DFT results

LaAlO3 (amorphous), reaction La-O + H2 → La-H + H-O of one molecule with one La-O bond, at one 2.5 Å bond picked as typical, with the attacked La bonded to 8 O, and the leaving O to 1 Al and 3 La at angles of 92°, 98° and 104° to the bond
functional: r²SCAN on r²SCAN+rVV10 geometries
remark: the same calculation in r2SCAN+rVV10 missed its lab check on reaction energies; a learned potential made the glass; other bonds change too; the search is unsure in glasses with a metal; includes a lasting rearrangement of the glass
ΔE_rxn (vs. free molecule + empty glass, negative = favourable): 1.77 eV

homogeneous gas-phase protolytic reaction between SiH3OCH3 and H2 producing SiH4 and CH3OH
functional: transition-state theory with Eckart tunneling on PBE0-D3(BJ)//ωB97X-D3(BJ)
remark: the same calculation in ωB97M-V missed its lab check on rates
log₁₀ of the rate coefficient in cm³ molecule⁻¹ s⁻¹ at 100 °C in the high-pressure limit: -39.3
log₁₀ of the rate coefficient in cm³ molecule⁻¹ s⁻¹ at 200 °C in the high-pressure limit: -33.6
log₁₀ of the rate coefficient in cm³ molecule⁻¹ s⁻¹ at 300 °C in the high-pressure limit: -29.8
log₁₀ of the rate coefficient in cm³ molecule⁻¹ s⁻¹ at 400 °C in the high-pressure limit: -27.1

bare tetragonal SrTiO3(001), SrO-ended, ordered monolayer of the carboxylic acid C11H5F17O2 (R-COOH → RCOO* + H*, R = 1H,1H,2H,2H-perfluorodecyl, H* on a surface anion), 1.65 molecules per nm², 1 per cell
functional: BEEF-vdW on rev-vdW-DF2 geometries
remark: not checked against measurements
monolayer formation energy per molecule from the uncoated substrate and the vapor (negative values favorable): -3.16 eV

a-HfOF2, reaction Hf(py)2* + 4 F* → Hf vacancy + HfF4(py)2(g) (py = pyridine) at a top Hf atom (originally bonded to 6 F), 1.39 nm² cell
functional: r²SCAN+rVV10
remark: not checked against measurements; a state may be metastable; one site of one small amorphous model
desorption energy of the etching product: 3.92 eV

pristine (110) facet of Ta, ordered monolayer of the phosphonic acid C6H2F5O3P (R-PO(OH)2 → RPO3H* + ½ H2, R = pentafluorophenyl)
functional: optB88-vdW on rev-vdW-DF2 geometries
remark: not checked against measurements; a small difference, which magnifies errors
reaction energy per additional molecule as coverage goes from 3.26 to 3.72 nm⁻² (negative if favourable): -2.1 eV
reaction energy per additional molecule as coverage goes from 3.72 to 4.35 nm⁻² (negative if favourable): -3.7 eV

beta-silicon nitride [P6_3/m], rhodium substituting for silicon (Rh_Si), charge -1, spin 1, about C1 symmetry, nucleus: Si with 4 N at 1.66 to 1.75 Å, 3.07 Å from the atom with the most spin
functional: PBEsol on HSE06 geometries
Voronoi spin population of the atom: 0.015 electrons

GaAl7N8 [Cm], Ba on Al's site, an ordered alloy, on the 2a site with 4 N neighbours at a mean 1.90 Å
functional: DD-RSH-CAM
remark: a lower state may be missing; this method missed its lab check on levels
ZPL of the conduction-band-to-defect transition (initial charge state 0): 3.76 eV
lattice reorganization energy λ (e⁻ capture, initial q = 0): 0.82 eV
average phonon energy for electron capture in charge state 0: 68 meV
lower-bound estimate of the Huang–Rhys parameter S for electron trapping in charge state 0: 12.1
classical electron capture barrier for charge state 0: 2.63 eV
emission maximum assuming radiative electron capture by a center of charge 0: 2.94 eV

diamond cubic silicon, aluminum–iron complex (Al_Si–Fe_i), net spin 4 μB at charge +1 and 3 μB at charge 0
functional: HISS + one-dimensional multiphonon theory with HSE06 coupling
remark: from an extrapolated curve; such values missed their lab check badly, and real capture can be far faster
direct nonradiative multiphonon hole capture cross section at T = 300 K, initial charge state 0: 1.2e-16 cm²

hexagonal gallium nitride, boron–manganese complex (B_Ga–Mn_Ga), in its lowest form at each charge
functional: DFT-HSE06
remark: not checked against measurements
(0/-1) charge transition level above the VBM at -1.5% hydrostatic volume change: 1.755 eV
(0/-1) charge transition level above the VBM at +1.5% hydrostatic volume change: 1.635 eV
Fermi level above EV at which the stable charge state changes between 0 and -1, with -2% biaxial strain in the (001) plane: 1.766 eV
Fermi level above EV at which the stable charge state changes between 0 and -1, with +2% biaxial strain in the (001) plane: 1.543 eV
(0/-1) charge transition level above the VBM at -1% strain under uniaxial stress along [100], most favorable defect orientation: 1.681 eV
(0/-1) charge transition level above the VBM at +1% strain under uniaxial stress along [100], most favorable defect orientation: 1.670 eV

first intermediate of aqueous Br2-driven oxidation of the Cd-Te bond of Cd(OH)(H2O)2-TeH, a CdTe cluster model, 3 further explicit waters, etchant at 1 mol/L, multistep oxidation; at this point: with the bond whole and no new group other than water on the metal
functional: B3LYP-D4/C-PCM
Cd–Te(leaving group) distance: 2.820 Å

a-GaZnO (Ga:Zn = 5:1), Ga atom (bonded to 5 O at 1.88 to 2.03 Å), defect-free, quenched sample 8
functional: HSE06 on r²SCAN geometries
remark: such values missed their lab check; a learned potential made the glass
gallium-71 quadrupolar coupling C_Q: 7.7 MHz

first saddle point for oxidation of the In-As bond of In(OH)2(H2O)-AsH2, a cluster model of InAs, by H2O2 in water, 4 further explicit waters, etchant at 1 mol/L, multistep oxidation; at this point: As-O forms, O-O breaks and 2 H transfers
functional: ωB97M-V/SMD//B3LYP-D4
remark: probably too high, as this functional overestimates saddles with a long O-O bond
In(central)–As(leaving) Wiberg index: 0.83
IAO-derived charge of the indium center: 1.34 e
IAO charge q(As) of the leaving atom: 0.00 e

amorphous In-Ga-Zn oxide (In:Ga:Zn = 4:1:1), H atom (neighbours In at 1.77 Å (which has 4 O), Zn at 1.96 Å (4 O); nearest O at 2.38 and 2.48 Å) at interstitial H (charge -1; as H on metal; nearest metals In at 1.8 Å, Zn at 2.0 Å, In at 2.6 Å, Ga at 3.0 Å and Ga at 3.2 Å)
functional: DFT-r2SCAN
remark: such values missed their lab check, which had only other elements; a learned potential made the glass; usually not the lowest form at this charge
²H quadrupole coupling C_Q (eQV_zz/h): 0.056 MHz
EFG tensor asymmetry: 0.17

(CH3)2NNH2* → N(CH3)2* + NH2* on PF3-precovered Ru(0001) (2.9 PF3/nm²), 1.02 nm² cell
functional: harmonic transition-state theory on rev-vdW-DF2
remark: this method missed its lab check on clean surfaces' barriers; any barrier to entering the layer is left out; may be too fast, as any rise to the separated fragments isn't counted
common logarithm of the reaction probability per surface collision from the gas phase at 300 °C, layer blocking not included: 0.0

single Sn adatom on clean tetragonal W2N(001) (β-Mo2N structure)
functional: rev-vdW-DF2
remark: the surface is metastable, as it has a lower form
shortest interatomic distance to W at the equilibrium adsorption site (lowest in energy): 2.85 Å
height above the topmost atom of the clean surface at the most stable adsorption site: 1.70 Å
q_Bader at the most stable adsorption site: -0.12 e
abs(μ_spin) on the adatom (Hirshfeld, lowest site): 0.00 Bohr magnetons

platinum [Fm-3m], freestanding (111) thin film (t = 1.13 nm), 5 atomic layers, with 7.5 Cl atoms/nm² adsorbed in an ordered layer on the top face, 300 K, current along [10-1]
functional: RPBE on rescaled PBEsol geometries
remark: not checked against measurements; the adsorbed atoms are so close that they probably repel and overlap
Sharvin conductance per width GSh/W at a Fermi-level offset of -0.2 eV: 21.5 G₀/nm
Sharvin conductance per width GSh/W at a Fermi-level offset of -0.1 eV: 21.7 G₀/nm
Sharvin conductance per width GSh/W at a Fermi-level offset of +0.1 eV: 16.4 G₀/nm
Sharvin conductance per width GSh/W at a Fermi-level offset of +0.2 eV: 14.4 G₀/nm

(101)-oriented alpha-cristobalite SiO2 with 4.9 Q3 Si-OH surface sites per nm², band of the O-H stretch of weakly hydrogen-bonded OH bonded to Si (one mode per cell) at the reacting site after the step O-Mo(NMe2)3* → O-MoH(NMe2)2* + MeN=CH2 (earlier: Mo(NMe2)4 binds at O-H and loses NMe2 as HNMe2), 1.6 nm² cell
functional: r²SCAN+rVV10
remark: the product may have lower forms
average length of the stretching bonds: 0.985 Å
bond-projected interatomic force constant in Cartesian coordinates: 37.4 eV/Å²
hydrogen-bond length from H to H: 1.87 Å

titanium disilicide [Cmcm], interstitial bromine (Br_i) diffusion, at rest Br takes a site of Si and pushes that atom out, in the fastest direction, along [001]
functional: RPBE + harmonic transition-state theory on rescaled r²SCAN geometries and vibrations
remark: not checked against measurements; the lowest interstitial has a host atom off its site, which may take a high barrier to reach; the small cell strains the saddle, raising its energy; the barrier for three-dimensional diffusion is at rougher settings; one hop wasn't confirmed by a DFT saddle, so a barrier may be higher; a lower path may have been missed; most of the impurity would be trapped at vacancies, so a measured diffusivity would be lower; reaching this path from the most stable site may cost more
common logarithm of the diffusion constant in m² s⁻¹ at 100 °C: -25.9
common logarithm of the diffusion constant in m² s⁻¹ at 400 °C: -17.2
common logarithm of the diffusion constant in m² s⁻¹ at 800 °C: -13.2
diffusion activation energy Q (from the slope of the Arrhenius plot at 400 °C): 1.44 eV
log10 D0 (D0 in m²/s, T = 400 °C): -6.5

Ge(100)-(2×1), with one Cl on each dimer atom, recoil ejection of GeCl from the surface, kick 25° from the outward normal at a random open azimuth to the group GeCl as a whole, which has 3 Ge-Ge bonds to the surface and whose Ge lies 2.03 Å below the highest atom, 1.28 nm² cell at 0 K
functional: r²SCAN+rVV10 on r²SCAN geometries
remark: the same calculation in r2SCAN missed its lab check on differences between elements' cohesive energies
single-point removal energy of neutral GeCl with no geometry optimization: 5.09 eV

amorphous mixed oxide of indium, gallium and zinc in the atomic proportions 2:1:3, O atom (bonded to 2 In and 2 Zn; 3.35 Å from the defect) at an O vacancy holding one H (charge -1; as H on metal; the missing O was bonded to 2 In and 1 Ga; nearest metals Ga at 2.0 Å, In at 2.4 Å, In at 2.4 Å, Zn at 3.1 Å and Ga at 3.1 Å)
functional: DFT-r2SCAN
remark: such values missed their lab check; a learned potential made the glass; it may ionize in a larger cell; metals trap two of the electrons, and in HSE06 such forms are almost never as stable as charge +1; includes a lasting rearrangement of the glass
¹⁷O NMR quadrupolar coupling parameter C_Q: 3.10 MHz
EFG tensor asymmetry: 0.51

bond cleavage in adsorbed MoOBr4 yielding MoBr4* + O* on the Mo/Si termination of tetragonal MoSi2(110)
functional: optB88-vdW//rev-vdW-DF2
remark: the same calculation in rev-vdW-DF2 missed its lab check
activation barrier relative to the adsorbed reactant: 0.70 eV
transition-state level on the energy profile, with the gas-phase reactant as zero: -4.82 eV

C2/m β-Ga2O3 with 8.33% Mn-for-Ga substitution (3.2×10²¹ dopants per cm³), periodic array of neutral dopants, site beside 6 O, at the undoped r2SCAN lattice, site symmetry m, no spin-orbit coupling
functional: HSE06 on r²SCAN geometries
remark: not checked against measurements; another form is close in energy, and other methods may prefer it
calculated Ē(second-lowest majority-spin Mn d gap level) − E_VBM: 4.04 eV
calculated bottom of the second-lowest majority-spin Mn d level in the gap (above the valence band edge): 3.85 eV
calculated top of the second-lowest majority-spin Mn d level in the gap (above the valence band edge): 4.13 eV
fractional occupation of the second-lowest majority-channel Mn d level in the gap: 0.0 %
share on Mn of the second-lowest majority-spin Mn d level in the gap: 67 %

hafnon (hafnium silicate), boron–phosphorus complex (B_Si–P_Si), charge -1, spin 1/2, about C1 symmetry, nucleus: Hf with 8 O at 2.11 to 2.27 Å, 3.48 Å from the atom with the most spin
functional: PBEsol on HSE06 geometries
remark: this charge is never the stable one
Voronoi spin population of the atom: 0.013 electrons

one O2 molecule on H-terminated porous monolayer h-BN (free-standing, ten-atom two-fused-ring pore, 8 rim atoms with one H each), the relaxed defect's two sides differ, and one is called the upper
functional: HSE06-D3(BJ) on r²SCAN+rVV10 geometries
remark: r2SCAN+rVV10 missed its lab check on the few such cases measured; the molecule can also react with the sheet; partly strain, at r2SCAN+rVV10's lattice constant
ΔE (free gas → permeation TS): 0.20 eV
diffusion barrier through the layer from the upper-side physisorption well: 0.274 eV

[Ce(C3H6NO2)(H2O)6]²⁺ dissolved in water, distorted dodecahedral, doublet, ligand bound by 2 carboxyl O; ligand, in any protonation state: β-alaninate
functional: B3LYP-D4/C-PCM with no outer waters
shortest Ce–O(carboxyl) bond length: 2.535 Å
largest distance from Ce to a coordinated carboxyl O atom: 2.544 Å
length of the shortest Ce–OH₂ bond: 2.527 Å
longest Ce–O(H2O) bond: 2.592 Å

clean TiN(100), S atom (bonded to Ti of the surface) of adsorbed atomic S, coverage 0.86 per nm²
functional: PBEsol ΔSCF on r²SCAN+rVV10 geometries
remark: not checked against measurements; a bond of the surface opens
XPS chemical shift of S 2p3/2 vs. S bonded to 2 H in H2S(g) (adsorbate-free surface work function added): -7.24 eV

I adatom on the Rh(111) surface with an initial Cl areal density of 6.0 nm⁻², 1.01 nm² cell
functional: rev-vdW-DF2
remark: this method missed its lab check on clean surfaces
energy of adsorption (negative = exothermic): -2.79 eV
adsorption energy relative to that on the clean surface (positive = destabilized): 0.61 eV

a-InGaO (In:Ga = 3:1), In atom (bonded to 5 O at 2.06 to 2.25 Å), defect-free, quenched sample 6
functional: DFT-r2SCAN
remark: such values missed their lab check, which had only other elements; a learned potential made the glass
QCC C_Q for In-115: 228 MHz
EFG tensor asymmetry: 0.55

an extra Au atom in amorphous WN, relaxed from the largest voids, mean over sites
functional: DFT-r2SCAN
remark: this method missed its lab check; a learned potential made the glass; an estimate, as the glass settled further at some sites; some hops end in hardly any well; single hops understate the barrier to diffusion
solution energy at the easiest hop's saddle against bulk Au: 2.96 eV

zinc blende AlN with Be on 16.7% of the cation sites and Ti on 16.7% of the cation sites, stress-free, one quasi-random Al32Be8Ti8N48 cell
functional: HSE06 on r²SCAN+rVV10 geometries
remark: not checked against measurements
valence band edge relative to the wurtzite VBM, with levels aligned at the anions: -0.43 eV
conduction band edge position relative to the wurtzite conduction band edge, aligned at the anions: -0.13 eV

a-InZnO (In:Zn = 1:2), O atom (bonded to 3 In and 1 Zn; 2.76 Å from the defect) at interstitial H (charge -1; as H on metal; nearest metals Zn at 1.6 Å, Zn at 1.8 Å, Zn at 2.5 Å, In at 2.9 Å and Zn at 3.3 Å)
functional: DFT-r2SCAN
remark: such values missed their lab check; a learned potential made the glass; usually not the lowest form at this charge
¹⁷O NMR quadrupolar coupling parameter C_Q: -2.22 MHz
EFG tensor asymmetry: 0.43

Ir(C2H4)2Cp adsorbed on Ir(211)
functional: rev-vdW-DF2
remark: this method missed its lab check on binding energies; an adsorbate's ring lies on the surface, and has nearly left its metal; some starts fell apart, so it may be short-lived
ΔG_ads (harmonic approximation, 200 °C, 10 Pa): -3.59 eV
ΔG_ads (harmonic approximation, 300 °C, 10 Pa): -3.29 eV
ΔG_ads (harmonic approximation, 400 °C, 10 Pa): -2.99 eV